{"formula": "monoclinic HfO2", "sg": "P21/c", "case": "Re on Hf's site, net spin 1 μB at charge -4 and 0 μB at charge -5", "xc": "HISS + one-dimensional multiphonon theory with HSE06 coupling", "remark": "an unsure charge correction; the repulsion is overstated; such values missed their lab check badly, and real capture can be far faster", "direct multiphonon electron capture cross-section at room temperature, charge state -4 [cm²]": 7.7e-22}